## rutile SnO2, Rh substituting for Sn (Rh_Sn), charge 0, spin 1/2, about D2h symmetry, nucleus: Sn with 6 O at 2.06 to 2.07 Å, 4.76 Å from the atom with the most spin, mean of 4 alike
HSE06 results
remark: the isotropic part lacks core polarization
smallest-magnitude ¹¹⁹Sn A-tensor principal component: 0.82 MHz
intermediate-magnitude principal component of the tin-119 hyperfine interaction: 1.61 MHz
principal ¹¹⁹Sn hyperfine coupling constant of largest magnitude: 1.66 MHz